{"formula": "BeAl2O4", "sg": "Pnma", "xc": "r2SCAN", "magnetic moment per atom [μ_B/atom]": 0.0}
{"formula": "Rb2AlF5", "sg": "P4/mmm", "xc": "r2SCAN", "magnetic moment per atom [μ_B/atom]": 0.0}
{"formula": "AgMg2AlTe4", "sg": "I-42m", "xc": "G₀W₀@r2SCAN", "G0W0 Fermi surface complexity factor for electrons": 0.9, "G0W0 electron effective mass along the lightest direction [m_e]": 0.17, "electron effective mass m* from one-shot GW along the axis of largest mass [m_e]": 0.17, "assured electron complexity factor (G0W0)": 0.9, "assured electron density-of-states effective mass (G0W0) [m_e]": 0.16}
{"formula": "NOF", "sg": "P2_12_12_1", "xc": "r2SCAN+rVV10", "density [g/cm^3]": 2.03, "decomposition energy (negative if stable) [meV/atom]": -14, "cohesive energy [eV/atom]": 3.32, "experiment": "NOF (solid): density = 1.719 g/cm³"}